compound; space group; case; theory; remark; result
gaseous GaH2F; -; name: fluorodihydridogallium; ωB97M-V//ωB97X-D3(BJ); -; IP_vert 11.77 eV
hafnium zirconium oxide HfZrO4; No. 65; lanthanum at the zirconium position, atoms exchanged with reservoirs of the pure elements; rev-vdW-DF2 with HSE06 band edges; not checked against measurements; "defect formation energy E^f for a mid-gap Fermi level 1.88 eV; thermodynamically stable charge state at E_F = E_VBM + E_g/2 -1 e"
noncentrosymmetric orthorhombic Pca2₁ polymorph of ZrO2; -; (101) layer strained biaxially by +1%, no domain walls, long axis as 1 and polarization direction as 3, fluorite taken as the nonpolar reference; DFT (PBEsol); not checked against measurements; "elastic modulus C11 342 GPa; elastic modulus C22 377 GPa; elastic modulus C33 363 GPa; elastic modulus C23 122 GPa; elastic modulus C13 103 GPa; elastic modulus C12 129 GPa"
C; Fd-3m; Co on C's site, in its lowest form at each charge; r2SCAN meta-GGA; -; "V_rel (q = 0) 7.9 Å³; lower bound over defect orientations of the formation energy change per unit tensile biaxial strain in the (001) plane, defect charge 0 -458 meV/%; (dE_f/dε_∥)_max over orientations, (001) biaxial strain, tension positive, q = 0 -368 meV/%; dE_f/dε for uniaxial stress ∥ [110] (ε > 0 in tension, q = 0, min. over orientations) -298 meV/%; highest slope of formation energy vs. tensile strain among defect orientations, uniaxial stress along [110], charge 0 -154 meV/%"
reaction Al(N(CH3)2)3(g) + Ir(CH2CHCH2)(CO)3(g) → IrAl(s) + 3 CH3NCH2(g) + 3/2 C2H4(g) + 3 CO(g) + H2(g); -; -; CCSD(T) with measured sublimation enthalpies and rev-vdW-DF2's formation energy of the solid; -; heat of reaction at 298 K (ΔH) 3.60 eV
reaction Ru(tmm)(CO)3(g) + 1/3 Si3H8(g) → RuSi(s) + 2 C2H4(g) + 3 CO(g) + 1/3 H2(g); -; tmm: trimethylenemethane; RPBE//rev-vdW-DF2; this method missed its lab check, putting depositions too far uphill; "electronic energy of reaction 0.93 eV; ΔG_rxn (200 °C, each gas at 1 bar) -1.94 eV; ΔG_rxn (300 °C, each gas at 1 bar) -2.51 eV; ΔG_rxn (400 °C, each gas at 1 bar) -3.07 eV"
Pca2₁ Hf0.5Zr0.5O2 with La on 6.25% and Ta on 6.25% of the cation sites; -; film orientation (001), biaxial strain 0%, alloy model: one Hf14Zr14La2Ta2O64 SQS, domain state: single, tensor axes: 1 = long axis, 3 = P direction from the fluorite reference; r2SCAN+rVV10; -; "e33 (clamped-ion) 0.64 C m⁻²; ionic contribution to the piezoelectric coefficient e33 -2.33 C m⁻²; frozen-ion elastic constant C33 432 GPa"
initially bare Si0.5Ge0.5(100), with buckled dimers (p(2×2)), after adsorbing 4.9 HF per nm²; -; 1.23 nm² cell; r2SCAN+rVV10; "a rebuilt layer, which a real surface needn't reach; from a provisional projection; one random arrangement of the alloy"; "average ICOHP of intact back bonds to Ge and Si before modification, for surface Si that bonds to 1 added H -5.51 eV; ICOHP_avg of unbroken back bonds to Ge and Si (modified surface, surface Si bonded to 1 added H) -5.41 eV"
pristine TiN(100); -; "reaction [C5H7O2]* + Ru(PhEt)(Et-chd) → [C5H7O2]Ru(PhEt)* + Et-chd (Ru(PhEt)(Et-chd) = (1-ethyl-1,4-cyclohexadiene)(ethylbenzene)ruthenium) at a full inhibitor layer of acetylacetone (enol) (bound by Hacac → C5H7O2* + ½ H2; 3.4 per nm²), A = 1.78 nm² per cell"; r2SCAN+rVV10; "not checked against measurements; from a constrained structure, not a true saddle"; "transition-state energy relative to the separated reactants 4.48 eV; transition-state energy relative to the adsorbed state 5.18 eV"
the gas-phase dissociative electron attachment e⁻ + Hdmae → (CH3)2NCH2CH2⁻ + OH; -; parent molecule: 2-dimethylaminoethanol; B2GP-PLYP-D3(BJ)//ωB97X-D3(BJ); not checked against measurements; thermochemical reaction threshold ΔE(0 K) 3.83 eV
gas-phase reaction Zr(CH2tBu)Cl3 → ZrCl3 + CH2tBu; -; -; ωB97M-V//PBE0-D3(BJ); not checked against measurements; "BDE_298 281.6 kJ/mol; reaction free energy at 298 K and 1 bar 226 kJ/mol; reaction free energy at 500 K and 1 bar 187 kJ/mol; reaction free energy at 700 K and 1 bar 147 kJ/mol"
subsurface H interstitial at the Si-terminated (112) surface of tetragonal WSi2; -; H coverage of 1.2 atoms/nm², most favorable site at most 2.15 Å beneath the surface; rev-vdW-DF2; -; "frequency ν of the softest of the three localized H modes with the host held fixed 498 cm⁻¹; frequency ν of the second stiffest of the three localized H modes with the host held fixed 1043 cm⁻¹; highest of three vibrational eigenfrequencies with only the H atom free to move 1552 cm⁻¹"
Si-terminated PtSi(011) bearing an OH adlayer (axes b < a < c); -; in-plane cell area 1.58 nm²; RPBE//rev-vdW-DF2; "not checked against measurements; the surface itself rearranges; lies above a mixture of thinner and denser layers in rev-vdW-DF2; may be far too high, as forms that rebuild the surface were set aside"; "adlayer formation energy per adsorbate at 10.8/nm², with gaseous H2O and H2 as reference states -0.54 eV; adlayer formation energy per adsorbate at 12.0/nm², with gaseous H2O and H2 as reference states -0.45 eV"
Mo cluster of 2 atoms on the Si(111) surface, each top Si site bearing a single CH3; -; most stable cluster geometry obtained, surface reaction not included; rev-vdW-DF2; "the same calculation in r2SCAN+rVV10 missed its lab check; rests on an intact structure that is metastable against reacting with the surface"; "energy per atom above the bulk-metal reference 4.38 eV; E_b/n relative to isolated gas-phase atoms (positive = bound) 2.38 eV"
polar orthorhombic (Pca21) ZrO2 with Y on 6.25% of the cation sites and compensating vacancies on 1.56% of the O sites, with the dopants filling adjacent cation planes in turn, normal to the polar phase's c axis; -; stress-free, Zr30Y2O63 cell, uniform polarization reversal through the tetragonal structure; DFT (PBEsol); -; P_s along c (ΔP/2) 45.8 μC/cm2
diamond-cubic Ge; Fd-3m; Ru on Ge's site; DD-RSH-CAM; -; "distance between Ru and its nearest neighbor Ge in the 0 charge state 2.37 Å; Δr(Ru) from the lattice site, q = 0 0.09 Å; distance between Ru and its nearest neighbor Ge in the -1 charge state 2.34 Å; Δr(Ru) from the lattice site, q = -1 0.09 Å"